{"formula": "Al2 B3 N5", "sg": "Imm2, No. 44", "case": "+1% biaxial strain in the (001) plane", "xc": "HSE06+BSE", "refractive index at 589 nm including excitonic effects": 2.193}
{"formula": "Sn3GeO8", "sg": "P-4m2", "case": "-2% biaxial strain in the (110) plane", "xc": "G0W0+BSE", "refractive index at 589 nm including excitonic effects": 1.944}
{"formula": "Ba1 F1 Na1 S1", "sg": "P4/nmm, No. 129", "case": "+3.6% uniaxial strain along [001], other dimensions held", "xc": "HSE06+BSE", "refractive index at 589 nm including excitonic effects": 2.123}
{"formula": "BaAl2Se4", "sg": "Ama2", "xc": "HSE06+BSE", "refractive index at 589 nm including excitonic effects": 2.508}
{"formula": "CaZrO3 (calcium zirconium oxide)", "sg": "R-3c, No. 167", "xc": "HSE06+BSE", "refractive index at 589 nm including excitonic effects": 2.166, "expt.": "CaZrO3 (orthorhombic perovskite, Pnma): refractive index 2.06 (at 589 nm, greatest principal value)"}
{"formula": "CaPbHf2O6 (calcium lead hafnium oxide)", "sg": "Imm2, No. 44", "xc": "HSE06+BSE", "refractive index at 589 nm including excitonic effects": 2.427}
{"formula": "BeZnS2 (beryllium zinc sulfide)", "sg": "Pmn21, No. 31", "xc": "HSE06+BSE", "refractive index at 589 nm including excitonic effects": 2.571}
{"formula": "KNaTl2I4 (potassium sodium thallium iodide)", "sg": "P2/m, No. 10", "xc": "HSE06+BSE", "refractive index at 589 nm including excitonic effects": 2.427}
{"formula": "RbY2TlS4", "sg": "P-6m2", "case": "on the lattice of RbY2TlSe4", "xc": "HSE06+BSE", "refractive index at 589 nm including excitonic effects": 2.623}
{"formula": "Rb2NaLiBr4", "sg": "P4mm", "xc": "HSE06+BSE", "refractive index at 589 nm including excitonic effects": 1.826}
{"formula": "AlInO2 (aluminum indium oxide)", "sg": "I4mm, No. 107", "case": "-1% uniaxial strain along [110]", "xc": "HSE06+BSE", "refractive index at 589 nm including excitonic effects": 2.491}
{"formula": "Ga1 O4 Sb1", "sg": "P2/c, No. 13", "xc": "HSE06+BSE", "refractive index at 589 nm including excitonic effects": 2.105}
{"formula": "Ba1 O8 P2 Si1", "sg": "C2/m, No. 12", "case": "-3% uniaxial strain along [010]", "xc": "HSE06+BSE", "refractive index at 589 nm including excitonic effects": 1.726}
{"formula": "Mg3Zn2O5 (magnesium zinc oxide)", "sg": "Immm, No. 71", "xc": "HSE06+BSE", "refractive index at 589 nm including excitonic effects": 1.961}
{"formula": "Li1 P1 Se4 Zn1", "sg": "I-4, No. 82", "case": "on the lattice of LiZnPS4", "xc": "HSE06+BSE", "refractive index at 589 nm including excitonic effects": 2.847}
{"formula": "YAgS2", "sg": "P2/m", "xc": "HSE06+BSE", "refractive index at 589 nm including excitonic effects": 2.819}